DFT results

* amorphous Ga2O3, O atom (bonded to 3 Ga; 2.65 Å from the defect) at an O vacancy holding one H (charge -1; as H on metal; the missing O was bonded to 3 Ga; nearest metals Ga at 1.6 Å, Ga at 1.9 Å, Ga at 2.1 Å, Ga at 3.2 Å and Ga at 3.4 Å): r²SCAN (remark: not checked against measurements; a learned potential made the glass; metals trap two of the electrons; without the cell's charged background, about 0.2 eV higher per unit of positive charge; with the core hole its sign may differ) initial-state O 1s binding energy relative to the average for oxygen in the defect-free film 0.16 eV, initial-state O 1s core-level binding energy shift relative to the same atom in the defect-free structure -0.05 eV